Calculated properties

MnFe₂PtNi₄ in P4/mmm by DFT-LDA → magnetic moment 1.18 μB per atom
Mn₄Be₃S₆Se in R3m by DFT (PBEsol) → magnetic moment 1.32 μB per atom
Co₅Al₄ in I4/mmm, ε_biax = -4.5% in the (001) plane, all other strains zero by DFT (PBEsol) → magnetic moment 0.17 μB per atom
Co₃PtNi₂ in I4₁/amd, +2.4% isotropic strain within the (001) plane by DFT (PBEsol) → magnetic moment 1.15 μB per atom